Simulation summary

cubic InAs (space group F-43m), under a constant hydrostatic pressure of 4 GPa, in shear on (111) along [11-2], other stresses relaxed, stress and strain counted from the hydrostatic state
functional: DFT (r2SCAN)
shortest In-As distance (among the unstrained crystal's neighbours, at the highest stress): 2.59 Å
longest In-As distance (among the unstrained crystal's neighbours, at the highest stress): 2.64 Å